At the HSE06 level, RhSBr in No. 59 shows a theoretical least direct gap of 0.77 eV.
At the r2SCAN+rVV10 level, KNi4Se2 in Cmmm shows a volume of 16.6 Å³ per atom.
According to r2SCAN, DyAuAl in Pnma has an energy of formation of -0.88 eV per atom.
According to PBE0, anhydrite-type NaClO4 has a net moment of 0.00 μB per atom.